Calculated properties

Hf3TaBi2As2 (P3m1, no. 156) by DFT-PBEsol -> bulk modulus 120 GPa